DFT-r2SCAN gives ordered In0.25Al0.75Sb in No. 25 (+0.8% axial strain in the [100] direction) a longest distance from Al to its first shell of neighbours of 2.699 Å and a mean transverse strain of -0.202 %.